{"formula": "2H-MoS2", "sg": "P63/mmc", "case": "C on S's site next to P on S's site, 2H polytype, at the measured lattice, charge -1, C3v symmetry", "xc": "r²SCAN", "mean distance from C to 3 Mo neighbours (for the defect's C) [Å]": 2.012, "bond length P-C (at the defect) [Å]": 2.094, "net spin moment [μB]": 0}